Simulation summary

Ba4Au7GaF32 (space group P1) was studied in r2SCAN meta-GGA, where its formation energy from the elements equals -2.23 eV/atom.
Within r²SCAN+rVV10, HfHS (space group R3̄m) is found to have a formation energy from the elements of -1.22 eV/atom.